Computed values

| crystal | symmetry | system | method | remark | result |
|---|---|---|---|---|---|
| ordered W₀.₅Mo₀.₅N(100) | Pnnm | 7.3 Å thick layer | LDA | - | ⟨dNN⟩ 2.087 angstrom; film thickness measured between the outermost atomic centers 6.158 angstrom; minimum nearest-neighbour distance 2.059 angstrom |
| Mo₂WS₆ | Cm | 2D sheet, 1 monolayer | PBE+D3(BJ) | - | ⟨dNN⟩ 2.404 angstrom; thickness t measured between outermost atomic centres 3.140 angstrom; unit-cell parameter a 5.466 angstrom |
| MgSn5O6 | Pmm2 | sheet, 1 layer | PBE+D3(BJ) | - | ⟨dNN⟩ 2.150 angstrom; thickness t measured between outermost atomic centres 2.556 angstrom; unit-cell parameter a 3.725 angstrom; cell parameter along the b axis 11.82 angstrom |
| ordered Ge₀.₅Si₀.₅O₂(100) | Pmn2₁ | 7.0 Å thick layer | GGA-PBEsol | - | ⟨dNN⟩ 1.771 angstrom; film thickness measured between the outermost atomic centers 6.139 angstrom; minimum nearest-neighbour distance 1.662 angstrom |
| α-HgI₂ | P4₂/nmc | 2D sheet, layer count 2 | r2SCAN+D3(BJ) | - | ⟨dNN⟩ 2.828 angstrom; average interlayer spacing 6.362 angstrom |
| ordered Zr₀.₅Ti₀.₅WN(010) | Amm2 | 3.5 Å thick layer | GGA-PBE | - | ⟨dNN⟩ 2.051 angstrom; film thickness measured between the outermost atomic centers 2.594 angstrom; minimum nearest-neighbour distance 2.003 angstrom |
| SbVSe₄ | P2/m | 2D sheet, layer count 2 | PBE+D3(BJ) | doubtful: the cells may differ in a second way, such as a distortion that only some of them made, so their differences needn't come from the stated change | ⟨dNN⟩ 2.515 angstrom; thickness t measured between outermost atomic centres 8.819 angstrom; average interlayer spacing 5.688 angstrom |
| CrB-type CaSi(001) | Cmcm | 13.5 Å thick layer | GGA-PBEsol | - | ⟨dNN⟩ 2.727 angstrom; film thickness measured between the outermost atomic centers 12.06 angstrom; minimum nearest-neighbour distance 2.372 angstrom |
| GaIn₂P₃(100) | Imm2 | 8.0 Å thick layer | LDA | - | ⟨dNN⟩ 2.384 angstrom; film thickness measured between the outermost atomic centers 6.537 angstrom; minimum nearest-neighbour distance 2.301 angstrom |
| OsSe₂ | - | slab cut parallel to the (001) plane, thickness of about 9 Å, with substitution of the outermost Se by Te | GGA-PBEsol | - | ⟨dNN⟩ 2.422 angstrom; thickness t measured between outermost atomic centres 7.892 angstrom; nearest-neighbor distance between a substituted site and the rest of the film 2.560 angstrom |
| FeCo(010) | Cmmm | 16.1 Å thick layer | GGA-PBE | - | ⟨dNN⟩ 2.435 angstrom; film thickness measured between the outermost atomic centers 14.26 angstrom; minimum nearest-neighbour distance 2.383 angstrom |
| ordered Sn₀.₅Ge₀.₅O₂(010) | P2₁/c | 9.9 Å thick layer | GGA-PBE | - | ⟨dNN⟩ 1.896 angstrom; film thickness measured between the outermost atomic centers 9.253 angstrom; minimum nearest-neighbour distance 1.781 angstrom |
| ordered GeS₀.₂Se₀.₂Te₀.₆(010) | Cm | 8.2 Å thick layer | GGA-PBE | - | ⟨dNN⟩ 2.630 angstrom; film thickness measured between the outermost atomic centers 6.563 angstrom; minimum nearest-neighbour distance 2.381 angstrom |
| ordered In₀.₇₅Al₀.₂₅P₀.₅As₀.₅(010) | Cm | 8.3 Å thick layer | GGA-PBEsol | - | ⟨dNN⟩ 2.469 angstrom; film thickness measured between the outermost atomic centers 7.077 angstrom; minimum nearest-neighbour distance 2.336 angstrom |
| TiSiGe | F222 | (110) surface, 4.2 Å film | GGA-PBEsol | - | ⟨dNN⟩ 2.502 angstrom; film thickness measured between the outermost atomic centers 3.230 angstrom; minimum nearest-neighbour distance 2.496 angstrom |
| IrGe(001) | Pnma | 12.5 Å thick layer | r²SCAN | - | ⟨dNN⟩ 2.463 angstrom; film thickness measured between the outermost atomic centers 11.15 angstrom; minimum nearest-neighbour distance 2.434 angstrom |